AlTa in P4/mmm, #123 (+1% uniaxial strain parallel to [001]) was studied in PET-OMat-S (machine-learned potential), where its lowest zone-center optical phonon frequency (negative if imaginary) equals 211.0 cm-1. CrMoN2 in P-3m1 was studied in PET-OMat-S (machine-learned potential), where its lowest zone-center optical phonon frequency (negative if imaginary) equals -48.41 cm-1. orthorhombic Ca2Si in Pnma (-3% uniaxial strain along [010]) was studied in r²SCAN, where its lowest zone-center optical phonon frequency (negative if imaginary) equals 93.99 cm-1. Ge2Bi2Te5 in Cm was studied in PET-MAD-S 1.6 (machine-learned potential), where its lowest zone-center optical phonon frequency (negative if imaginary) equals -85.89 cm-1. Within MACE-MPA-0 (machine-learned potential), zinc-blende InAs in F-43m (-1.5% biaxial strain in the (001) plane) is found to have a lowest zone-center optical phonon frequency (negative if imaginary) of 207.5 cm-1. Within PBEsol, ordered In0.5Ga0.5Sb in P3m1, #156 is found to have a lowest zone-center optical phonon frequency (negative if imaginary) of 31.11 cm-1. Within PBEsol, cinnabar CdTe in P3221 (on the lattice of HgTe) is found to have a lowest zone-center optical phonon frequency (negative if imaginary) of 17.09 cm-1. Within PBE, corderoite (Cl2Hg3S2) in I213, #199 (at 1 GPa) is found to have a lowest zone-center optical phonon frequency (negative if imaginary) of 23.67 cm-1. ordered Ge0.25Si0.75 in P-4m2, #115 was studied in GFN1-xTB (tight binding), where its lowest zone-center optical phonon frequency (negative if imaginary) equals 101.6 cm-1. Within LDA, GaSe in C2/m (remark: doubtful: it relaxed to a cell whose proportions differ from the given one's by over 8%) is found to have a lowest zone-center optical phonon frequency (negative if imaginary) of 94.73 cm-1. Pb2SrCaTi4O12 in I4/mmm was studied in SevenNet-0 (machine-learned potential), where its lowest zone-center optical phonon frequency (negative if imaginary) equals -152.7 cm-1. Mo6SbTe8 in R-3, #148 was studied in PET-OMAD-S (machine-learned potential), where its lowest zone-center optical phonon frequency (negative if imaginary) equals 33.41 cm-1. AlB2-type TiB2 in P6/mmm was studied in PBEsol, where its lowest zone-center optical phonon frequency (negative if imaginary) equals 526.0 cm-1. ordered W0.5Mo0.5SeTe in P-6m2, #187 (+2.4% (0001) biaxial strain) was studied in rev-vdW-DF2, where its lowest zone-center optical phonon frequency (negative if imaginary) equals 23.82 cm-1. cubic BaO3Ti in Pm-3m, #221 (-2% (001) biaxial strain) was studied in rigid-ion Morse (force field), where its lowest zone-center optical phonon frequency (negative if imaginary) equals 195.1 cm-1. Within PBE, CuAu-ordered GaP0.5As0.5 (cell parameters taken from Al2PAs) is found to have a lowest zone-center optical phonon frequency (negative if imaginary) of 88.46 cm-1.